Calculated properties

Within ωB97M-V/SMD//B3LYP-D4 with no outer waters, aqueous [In(C6H5O7)(OH)(H2O)2]⁻ (distorted octahedral, singlet, ligand bound by 1 alcohol OH and 2 carboxyl O, protonated at coordinated alcohol O; ligand, in any protonation state: citrate) is found to have an In partial atomic charge (IAO) of 1.58 e, an intrinsic atomic orbital charge on the citrate ligand of -2.29 e, a mean q_IAO per H₂O ligand of 0.16 e, a sum of IAO atomic charges over the OH ligand of -0.61 e and a partial charge on the most positive H atom from intrinsic atomic orbital analysis of 0.439 e.
Within HSE06 on r2SCAN geometries, an In atom (bonded to 5 O; 3.88 Å from the defect) (the higher in coupling of 2 such) at an O vacancy holding one H (charge +1; as H on metal; the missing O was bonded to 1 In, 1 Ga and 2 Zn; nearest metals In at 1.9 Å, Zn at 2.0 Å, Zn at 2.1 Å, Ga at 2.2 Å and Ga at 3.6 Å) in amorphous In-Ga-Zn oxide (In:Ga:Zn = 2:1:1) (remark: such values missed their lab check, which had only other elements; a learned potential made the glass; the sign means little, as η is near 1) is found to have a quadrupole coupling constant C_Q of ¹¹⁵In of 269 MHz.
F in place of one Cu atom 1.8 Å below the Cu(100) surface was studied in BEEF-vdW on rescaled rev-vdW-DF2 geometries (remark: the same calculation in rev-vdW-DF2 missed its lab check on pure metals; metastable, as the impurity lies over 1 eV lower away from the site), where its E_sub (F from HF(g) − ½H2(g), Cu to Cu(s)) equals 1.66 eV and its ΔE_seg (this site minus the equivalent site at 5.4 Å depth) equals -0.04 eV.
Within B2GP-PLYP-D3(BJ)//ωB97X-D3(BJ), the gas-phase dissociative electron attachment e⁻ + BMe2(OiPr) → BMe2 + OiPr⁻ (remark: not checked against measurements) is found to have a thermodynamic threshold energy at 0 K of 4.11 eV.
Within HSE06 on r2SCAN geometries, H_N at an a-type edge threading dislocation in GaN (space group P63mc, No. 186) (Burgers vector 1/3⟨11-20⟩, line along [0001], glide plane (1-100), core structure: 5/7 ring, one defect per 10.4 Å of line) (remark: the same calculation in r2SCAN missed its lab check in Si) is found to have a defect–dislocation binding energy at EF = EV + 1.6 eV, positive for attraction of 4.26 eV and a defect–dislocation binding energy at EF = EV + 2.8 eV, positive for attraction of 5.62 eV.
A surface Ti atom (bonded to 5 N, and to Cl of the adsorbate; 0.1 Å below the adsorbate-free surface's top heavy atom) beside intact adsorbed SiMe3Cl on bare (100) face of TiN (adsorbed at a surface density of 0.86 × 10¹⁴ per cm²) was studied in RPBE ΔSCF on r2SCAN+rVV10 geometries (remark: its lab check passed, but had no case like this; its calibration, in a metal, may not carry over; at best metastable, as a reacted form is lower), where its BE(Ti 2p3/2) relative to the Fermi edge with single-line experimental calibration equals 454.82 eV.
Within r²SCAN, an O atom (bonded to 1 In, 1 Ga and 1 Zn; 2.93 Å from the defect) at an O vacancy holding one H (charge -1; as H on metal; the missing O was bonded to 2 In and 1 Ga; nearest metals In at 1.4 Å, In at 1.8 Å, Ga at 2.3 Å, Zn at 3.4 Å and Zn at 3.4 Å) in amorphous InGaZnO_x (In/Ga/Zn molar ratio 1/3/2) (remark: such values missed their lab check; a learned potential made the glass; metals trap two of the electrons, and in HSE06 such forms are almost never as stable as charge +1) is found to have a ¹⁷O C_Q of 6.38 MHz and a quadrupole asymmetry parameter η of 0.21.
Within r2SCAN + T-matrix and Boltzmann transport, an Al substitutional on Si (Al_Si) in beta-Si3N4 (defect charge -1, conc. 1E20 cm-3, w/o free-carrier scattering, directional avg.) (remark: this method missed its lab check on dopants that give free carriers; this method makes the pure crystal's conductivity far too high) is found to have a lattice thermal conductivity at 300 K with defect scattering from the mass difference only of 205 W/m-K.